{"compound": "Li2TlIn", "space_group": "Fm-3m", "method": "r2SCAN", "total magnetic moment per atom [μB per atom]": 0.00}
{"compound": "BaNi(O2)2", "space_group": "No. 71", "method": "r²SCAN+U+rVV10", "total magnetic moment per atom [μB per atom]": 0.00}
{"compound": "Pd9Hg2Pb", "space_group": "I4mm", "method": "r2SCAN", "total magnetic moment per atom [μB per atom]": 0.00}
{"compound": "ThHgSbP", "space_group": "No. 156", "method": "HSE06", "total magnetic moment per atom [μB per atom]": 0.00}
{"compound": "SrTmPb", "space_group": "No. 139", "method": "r2SCAN", "remark": "4f moments left out", "total magnetic moment per atom [μB per atom]": 0.00}
{"compound": "ScBe2", "space_group": "No. 227", "method": "r2SCAN", "total magnetic moment per atom [μB per atom]": 0.00}
{"compound": "ordered Mg0.5Zn0.5Te", "space_group": "No. 115", "method": "r²SCAN+rVV10", "total magnetic moment per atom [μB per atom]": 0.00}
{"compound": "Ag2TeBr6", "space_group": "P-31m", "method": "r²SCAN+rVV10", "total magnetic moment per atom [μB per atom]": 0.00}
{"compound": "Co2NiBe5", "space_group": "No. 139", "method": "r2SCAN", "total magnetic moment per atom [μB per atom]": 0.00}
{"compound": "Ti2Tl2C", "space_group": "No. 164", "method": "r2SCAN", "total magnetic moment per atom [μB per atom]": 0.00}
{"compound": "Cs2NiO2", "space_group": "No. 139", "method": "r²SCAN+rVV10", "total magnetic moment per atom [μB per atom]": 0.00}
{"compound": "Pb6Sn(CO3)7", "space_group": "P63", "method": "r2SCAN", "total magnetic moment per atom [μB per atom]": 0.00}
{"compound": "CaCd3", "space_group": "Pm-3m", "method": "r2SCAN", "total magnetic moment per atom [μB per atom]": 0.00}
{"compound": "Ca7TlIn2N2", "space_group": "No. 65", "method": "r²SCAN+rVV10", "total magnetic moment per atom [μB per atom]": 0.00}
{"compound": "LiAg2CoF6", "space_group": "No. 2", "method": "r²SCAN+U", "total magnetic moment per atom [μB per atom]": 0.00}
{"compound": "perite PbBiO2Cl", "method": "HSE06", "total magnetic moment per atom [μB per atom]": 0.00}
{"compound": "CsSrAsO4", "space_group": "Cmcm", "method": "r2SCAN", "total magnetic moment per atom [μB per atom]": 0.00}
{"compound": "Ag2SrSiS4", "space_group": "No. 121", "method": "r2SCAN", "total magnetic moment per atom [μB per atom]": 0.00}
{"compound": "CsAlSbI7", "space_group": "P3m1", "method": "r²SCAN+rVV10", "total magnetic moment per atom [μB per atom]": 0.00}
{"compound": "KBi3O4I2", "space_group": "No. 38", "method": "r2SCAN", "total magnetic moment per atom [μB per atom]": 0.00}
{"compound": "KC4N3", "space_group": "No. 2", "method": "r2SCAN", "total magnetic moment per atom [μB per atom]": 0.00}
{"compound": "Ra2PdPt", "space_group": "No. 164", "method": "r2SCAN", "total magnetic moment per atom [μB per atom]": 0.00}
{"compound": "Pb2BiO2", "space_group": "C2/m", "method": "rev-vdW-DF2", "total magnetic moment per atom [μB per atom]": 0.00}
{"compound": "KPd3Bi4", "space_group": "P-3m1", "method": "r2SCAN", "total magnetic moment per atom [μB per atom]": 0.00}